{"formula": "ScSeI", "sg": "Pmmn", "xc": "r2SCAN+rVV10", "net magnetic moment [μB per atom]": 0.00}
{"formula": "Zn2Ge3O8", "sg": "P4332", "xc": "r²SCAN", "net magnetic moment [μB per atom]": 0.00}
{"formula": "LiNbWO6", "sg": "P-421m", "xc": "HSE", "net magnetic moment [μB per atom]": 0.00}
{"formula": "Ho3Hg", "sg": "Pm", "xc": "r²SCAN", "remark": "4f moments left out", "net magnetic moment [μB per atom]": 0.08}
{"formula": "Sc3Co", "sg": "C2/m", "xc": "GGA-PBEsol", "net magnetic moment [μB per atom]": 0.00}
{"formula": "Ag2YScO4", "sg": "Pnnm", "xc": "GGA-PBE", "net magnetic moment [μB per atom]": 0.00}
{"formula": "K2HgSnPo4", "sg": "I-42m", "xc": "r2SCAN+rVV10", "net magnetic moment [μB per atom]": 0.00}
{"formula": "ErGaO3", "sg": "Pnma", "xc": "GGA-PBE", "remark": "4f moments left out", "net magnetic moment [μB per atom]": 0.00}
{"formula": "Li2Y2MoO5", "sg": "P-1", "xc": "r2SCAN+U", "net magnetic moment [μB per atom]": 0.00}
{"formula": "Zr2FeSb2", "sg": "Pmc21", "xc": "r²SCAN", "net magnetic moment [μB per atom]": 0.00}
{"formula": "selenium dioxide", "sg": "I-4", "xc": "r2SCAN+D4", "net magnetic moment [μB per atom]": 0.00}
{"formula": "ScMgAg", "sg": "P4/nmm", "xc": "r²SCAN", "net magnetic moment [μB per atom]": 0.31}
{"formula": "NaAg2TaS4", "sg": "I-42m", "xc": "r2SCAN+rVV10", "net magnetic moment [μB per atom]": 0.00}
{"formula": "MgMn6Zn2Sn4", "sg": "Amm2", "xc": "r²SCAN", "remark": "the magnetic order is undecided", "net magnetic moment [μB per atom]": 0.00}
{"formula": "CeZrCSe", "sg": "P63mc", "xc": "GGA-PBE", "net magnetic moment [μB per atom]": 0.00}
{"formula": "Na2EuTa2O7", "sg": "I4/mmm", "xc": "r²SCAN", "net magnetic moment [μB per atom]": 0.00}